## KLiTe [P-6m2]
SevenNet-0 (machine-learned potential) results
c$_{44}$: 7.64 GPa
Poisson's ratio (Hill): 0.265
longitudinal wave speed c$_{L}$ in a polycrystal: 3.412 km/s
aggregate shear-wave velocity V$_{S}$: 1.928 km/s
θ$_{D}$ from the mean sound velocity: 202.1 K

## Al4BSb5 [R3m]
PET-MAD-S 1.6 (machine-learned potential) results
c$_{44}$: 29.76 GPa
Poisson's ratio (Hill): 0.257
empirical-model Hv: 4.852 GPa
longitudinal wave speed c$_{L}$ in a polycrystal: 4.704 km/s
aggregate shear-wave velocity V$_{S}$: 2.692 km/s
θ$_{D}$ from the mean sound velocity: 295.9 K